First-principles data

uncovered (110) face of tantalum, surface Ta atom (bonded to H and 10 Ta; level with the adsorbate-free surface's top heavy atom; one of 3 alike) beside reacted AsH3 (split into As (on Ta) and 3 × H (on Ta)), adsorption density 0.81 nm⁻² / PBEsol ΔSCF on r2SCAN+rVV10 geometries (remark: its lab check passed, but had no case like this; other products may be lower) / EB(Ta 4f7/2) (EF = 0, calibrated to one experimental line): 21.84 eV / Ta 4f7/2 CLS relative to the substrate component: 0.28 eV
bare θ-TaN(0001), ending in Ta, surface Ta atom (bonded to 3 N, and to 2 F of the adsorbate; 0.1 Å above the adsorbate-free surface's top heavy atom) beside reacted MoF6 (split into F4Mo (on Ta) and 2 × F (on Ta)), adsorption density 1.12 nm⁻² / PBEsol ΔSCF on r2SCAN+rVV10 geometries (remark: its lab check passed, but had no case like this; the surface is metastable, as it has a lower form; its calibration, in a metal, may not carry over; other products may be lower) / EB(Ta 4f7/2) (EF = 0, calibrated to one experimental line): 23.19 eV